TASK predicts that ruthenocene (C$_{10}$H$_{10}$Ru) (+3% [100]/[001] shear strain) has a calculated minimum direct band gap of 4.236 eV.
HSE06 hybrid DFT gives B$_{6}$NP$_{4}$As (P3m1, trigonal) (at 2.5 GPa) a calculated minimum direct band gap of 1.109 eV.